{"formula": "orthorhombic MnPtO4", "sg": "#43", "xc": "r2SCAN+U", "average volume per atom [Å³ per atom]": 10.0}